When P13C2 (R-3m) is calculated with HSE06 (remark: without LO-TO splitting), the highest Γ-point phonon frequency is 689 cm-1.
We ran PET-MAD-S 1.6+D3(BJ) (machine-learned potential) on rhombohedral Cu1 F6 Rb1 (R-3, No. 148) (remark: without LO-TO splitting) and found that its highest Γ-point phonon frequency is 672 cm-1.
When orthorhombic Co5 Zr1 (Cmmm, No. 65) is calculated with EAM (force field) (remark: without LO-TO splitting), the highest Γ-point phonon frequency is 302 cm-1.
When In3GaP4 (Amm2) (+1.5% biaxial strain in the (001) plane) is calculated with r²SCAN (remark: without LO-TO splitting), the highest Γ-point phonon frequency is 340 cm-1.
We ran SevenNet-0 (machine-learned potential) on Ta5BSn3 (P63/mcm) (remark: without LO-TO splitting) and found that its highest Γ-point phonon frequency is 393 cm-1.
We ran SevenNet-0 (machine-learned potential) on Fe2Co3Mn4 (C2/m) (remark: without LO-TO splitting) and found that its highest Γ-point phonon frequency is 266 cm-1.
When orthorhombic In1 Mn2 O7 Y1 (Imma, No. 74) is calculated with HSE06 (remark: without LO-TO splitting), the highest Γ-point phonon frequency is 757 cm-1.
When tetragonal Ag3 Ir4 W1 (I4/mmm, No. 139) is calculated with PET-OMat-S (machine-learned potential) (remark: without LO-TO splitting), the highest Γ-point phonon frequency is 211 cm-1.
When tetragonal Ni3 P2 (P-4m2, No. 115) is calculated with PET-OMat-S (machine-learned potential) (remark: without LO-TO splitting), the highest Γ-point phonon frequency is 412 cm-1.
When tetragonal potassium oxopentachloromolybdate(V) (I4mm, No. 107) is calculated with MACE-MPA-0 (machine-learned potential) (remark: without LO-TO splitting), the highest Γ-point phonon frequency is 876 cm-1.
We ran r²SCAN on cubic Cs2 I6 Po1 (Fm-3m, No. 225) (remark: without LO-TO splitting) and found that its highest Γ-point phonon frequency is 137 cm-1.
When ZrMnCoSn (F-43m) is calculated with PBEsol (remark: without LO-TO splitting), the highest Γ-point phonon frequency is 237 cm-1.